First-principles data

DFT (PBE) run on monoclinic InGaO3 [C2/m], (100) surface, 6.5 Å film finished: electron affinity χ = 4.96 eV
DFT (PBE) run on rhombohedral InGaTe2 [R-3m], (11-20) surface plane, 6.3 Å film finished: DOS near EF (about ±0.2 eV) = 0.274 states/eV per atom
DFT (PBEsol) run on hexagonal Cu3Sn [P6_3/mmc], (0001) surface plane, 4.2 Å film finished: DOS near EF (about ±0.2 eV) = 0.518 states/eV per atom
DFT (PBE) run on BaLaBi [Imm2] finished: a-axis lattice constant = 4.933 Å, unit-cell edge length b = 5.168 Å, c-axis lattice parameter = 18.57 Å, theoretical density = 6.808 g/cm3, avg. NN distance rNN = 3.490 Å, closest atom–atom distance = 3.451 Å